Computed values

LDA predicts that SiO2 (I41/amd) (remark: doubtful: it includes the strain energy of another functional's geometry) has an E − E(Pa-3) of -270.3 meV/atom.
r2SCAN+D3(BJ)-ATM predicts that CO2 (Pbcn) has an E − E(Pa-3) of 13.12 meV/atom.